{"formula": "Hf2CrRh intermetallic", "sg": "P4/mmm", "case": "neutral hafnium vacancy defect (VHf), 32 atoms per supercell, pure elements as reference", "xc": "r2SCAN+rVV10", "energy of formation [eV]": 3.38}
{"formula": "francium lithium magnesium telluride FrLiMgTe2", "sg": "I-4m2", "case": "neutral magnesium vacancy defect (VMg), 25 atoms per supercell, pure elements as reference", "xc": "LDA", "remark": "doubtful: it includes the strain energy of another functional's geometry", "energy of formation [eV]": 4.12}
{"formula": "strontium copper bismuth selenide SrCuBiSe3", "sg": "P-1", "case": "neutral selenium vacancy defect (VSe) (5-fold site), 36 atoms per supercell, pure elements as reference", "xc": "HSE06", "remark": "doubtful: it includes the strain energy of another functional's geometry", "energy of formation [eV]": 2.25}
{"formula": "MgZn3SSe3", "sg": "Cm", "case": "neutral magnesium vacancy defect (VMg), 32 atoms per supercell, pure elements as reference", "xc": "r2SCAN", "energy of formation [eV]": 5.45}
{"formula": "Ir2RhGa6 intermetallic", "sg": "P-3m1", "case": "neutral gallium antisite on the rhodium site (GaRh), 36 atoms per supercell, pure elements as reference", "xc": "LDA", "remark": "doubtful: it includes the strain energy of another functional's geometry", "energy of formation [eV]": 1.00}
{"formula": "Nb6RhAu intermetallic", "sg": "Pm-3", "case": "neutral rhodium antisite on the gold site (RhAu), 32 atoms per supercell, pure elements as reference", "xc": "r2SCAN+D3(BJ)", "energy of formation [eV]": -0.64}
{"formula": "Rb2AgPS4", "sg": "P-1", "case": "neutral sulfur vacancy defect (VS) (site 2 of 4), 32 atoms per supercell, pure elements as reference", "xc": "vdW-DF3-opt2", "remark": "doubtful: it includes the strain energy of another functional's geometry", "energy of formation [eV]": 1.58}
{"formula": "BaGeAs2O8", "sg": "C2/m", "case": "neutral Ge interstitial, 36-atom cell, from the pure elements", "xc": "MACE-MPA-0 (machine-learned potential)", "energy of formation [eV]": 0.58}
{"formula": "MgLaSn", "sg": "P4/nmm", "case": "neutral Mg-on-Sn antisite, 24-atom cell, from the pure elements", "xc": "HSE06", "remark": "doubtful: it includes the strain energy of another functional's geometry", "energy of formation [eV]": 2.12}
{"formula": "cadmium silicon arsenide", "sg": "P-4m2", "case": "neutral cadmium vacancy defect (VCd), 32 atoms per supercell, pure elements as reference", "xc": "optB86b-vdW", "remark": "doubtful: it includes the strain energy of another functional's geometry", "energy of formation [eV]": 0.27}
{"formula": "VCuGa2 intermetallic", "sg": "P4/mmm", "case": "neutral carbon interstitial (C(i)), 32 atoms per supercell, pure elements as reference", "xc": "r2SCAN", "remark": "doubtful", "energy of formation [eV]": 1.57}
{"formula": "Hf7TaC6N2", "sg": "Cm", "case": "neutral carbon vacancy defect (VC) (site 4 of 6), 48 atoms per supercell, pure elements as reference", "xc": "PET-OMAD-S (machine-learned potential)", "energy of formation [eV]": 1.27}
{"formula": "barium titanium nitride BaTiN2", "sg": "P4/nmm", "case": "neutral titanium vacancy defect (VTi), 32 atoms per supercell, pure elements as reference", "xc": "r2SCAN+D3(BJ)", "energy of formation [eV]": 10.73}
{"formula": "TiMoS2Se2", "sg": "P3m1", "case": "neutral molybdenum vacancy defect (VMo), 24 atoms per supercell, pure elements as reference", "xc": "PET-MAD-S 1.6 (machine-learned potential)", "remark": "doubtful: it includes the strain energy of another functional's geometry", "energy of formation [eV]": 5.24}
{"formula": "Ta2CoAl3 intermetallic", "sg": "R-3m", "case": "neutral tantalum vacancy defect (VTa), 24 atoms per supercell, pure elements as reference", "xc": "PET-OMat-S (machine-learned potential)", "energy of formation [eV]": 3.10}
{"formula": "Sr3Cu2Sn7 intermetallic", "sg": "P2/m", "case": "neutral copper vacancy defect (VCu), 24 atoms per supercell, pure elements as reference", "xc": "r2SCAN+D3(BJ)-ATM+SOC", "remark": "doubtful: it includes the strain energy of another functional's geometry", "energy of formation [eV]": 0.36}
{"formula": "InGa3Te2Se2", "sg": "R3m", "case": "neutral Se vacancy (site 1 of 2), 32-atom cell, from the pure elements", "xc": "r2SCAN+D3(BJ)-ATM", "energy of formation [eV]": 2.80}
{"formula": "rubidium manganese iodide RbMnI3", "sg": "P-1", "case": "neutral iodine vacancy defect (VI) (2-fold site), 30 atoms per supercell, pure elements as reference", "xc": "BLYP", "remark": "doubtful: it includes the strain energy of another functional's geometry", "energy of formation [eV]": 2.49}
{"formula": "Zr3Co8Zn intermetallic", "sg": "Cm", "case": "neutral zirconium vacancy defect (VZr) (next to 12 Co and 4 Zr), 36 atoms per supercell, pure elements as reference", "xc": "PET-OMat-S (machine-learned potential)", "energy of formation [eV]": 2.42}
{"formula": "lanthanum gold sulfide LaAuS2", "sg": "Pc", "case": "neutral sulfur vacancy defect (VS) (next to 2 Au), 32 atoms per supercell, pure elements as reference", "xc": "HSE06", "energy of formation [eV]": 2.52}
{"formula": "ScV2Ga4 intermetallic", "sg": "I4/mmm", "case": "neutral gallium antisite on the scandium site (Ga(Sc)), 28 atoms per supercell, pure elements as reference", "xc": "PBEsol", "energy of formation [eV]": 2.88}
{"formula": "sodium magnesium iridium hydride NaMgIrH6", "sg": "F-43m", "case": "neutral hydrogen vacancy defect (VH), 36 atoms per supercell, pure elements as reference", "xc": "HSE06", "remark": "doubtful: it includes the strain energy of another functional's geometry", "energy of formation [eV]": 1.54}
{"formula": "ordered Hf0.5Ti0.5N", "sg": "R-3m", "case": "neutral hafnium vacancy defect (VHf), 28 atoms per supercell, pure elements as reference", "xc": "r2SCAN", "energy of formation [eV]": 1.73}
{"formula": "Sc3Pd12Sn", "sg": "P4/mmm", "case": "neutral Sc vacancy (site 2 of 2), 32-atom cell, from the pure elements", "xc": "MACE-MPA-0 (machine-learned potential)", "energy of formation [eV]": 4.78}
{"formula": "tungsten boride W3B", "sg": "Cmcm", "case": "neutral hydrogen interstitial (H(i)), B-rich limit, 24-atom supercell", "xc": "BLYP", "remark": "doubtful: it includes the strain energy of another functional's geometry", "energy of formation [eV]": 0.54}
{"formula": "Ni4AuGa3 intermetallic", "sg": "P4/mmm", "case": "neutral gold antisite on the nickel site (AuNi), 32 atoms per supercell, pure elements as reference", "xc": "MACE-MPA-0 (machine-learned potential)", "energy of formation [eV]": 1.03}
{"formula": "Cs4Cu2SbBi", "sg": "Amm2", "case": "neutral Sb vacancy, 32-atom cell, from the pure elements", "xc": "PBEsol", "energy of formation [eV]": 2.82}
{"formula": "Zr3RuRh2 intermetallic", "sg": "P4/mmm", "case": "neutral zirconium vacancy defect (VZr) (next to 8 Rh), 24 atoms per supercell, pure elements as reference", "xc": "r2SCAN", "remark": "doubtful", "energy of formation [eV]": 2.33}
{"formula": "RuRh3Co2Al6", "sg": "P4/mmm", "case": "neutral Ru vacancy, 48-atom cell, from the pure elements", "xc": "PBEsol", "remark": "doubtful", "energy of formation [eV]": 1.39}
{"formula": "titanium selenide Ti2Se3", "sg": "P21/m", "case": "neutral interstitial titanium (Ti(i)), Se-rich limit, 30-atom supercell", "xc": "HSE06", "remark": "doubtful: it includes the strain energy of another functional's geometry", "energy of formation [eV]": 2.93}
{"formula": "InGa6As3Sb4", "sg": "Imm2", "case": "neutral antimony vacancy defect (VSb) (site 1 of 4), 28 atoms per supercell, pure elements as reference", "xc": "PET-OMAD-S (machine-learned potential)", "energy of formation [eV]": 1.78}
{"formula": "Pt5S5Se4Te", "sg": "P3m1", "case": "neutral oxygen interstitial (O(i)), 45 atoms per supercell, pure elements as reference", "xc": "rVV10", "energy of formation [eV]": -1.04}